Task: estimate the PBEsol result for Ba2ZrPbO6 [P4/mmm] (ε = +2% along [001], all other strain components zero).
Answer: uniaxial stress σ (positive in tension) 4.878 GPa

Q: What does LDA give for Au4InBi [R3] (-3% uniaxial strain parallel to [0001])?
A: The uniaxial stress σ (positive in tension) is -2.869 GPa.